Calculated properties

Task: estimate the rev-vdW-DF2 result for SiB3 [Imma].
Answer: maximum phonon frequency without LO-TO splitting 1065 cm^-1, ZPE 0.111 eV per atom and phonon entropy at 298 K per mole of formula units 36.3 J/(mol K)

Task: estimate the r²SCAN result for an O atom (bonded to 3 In; 3.80 Å from the defect) at an O vacancy (charge 0; the missing O was bonded to 3 In; nearest metals In at 2.0 Å, Zn at 2.2 Å, In at 2.4 Å, In at 2.5 Å and In at 2.9 Å) in amorphous In-Ga-Zn-O (In:Ga:Zn = 5:1:3) (remark: not checked against measurements; a learned potential made the glass; the structure isn't a minimum in HSE06; it may ionize in a larger cell; with the core hole its sign may differ).
Answer: initial-state chemical shift of the O 1s binding energy from its mean in the defect-free film 0.00 eV and O 1s BE shift (initial state only, same atom, defective minus pristine) 0.10 eV